{"compound": "Ni2In-type Zr2Al", "method": "r2SCAN", "G-modulus [GPa]": 59, "Young modulus [GPa]": 149}
{"compound": "PdSnF6", "space_group": "I4/m, #87", "method": "r2SCAN", "average volume per atom [Å3/atom]": 16}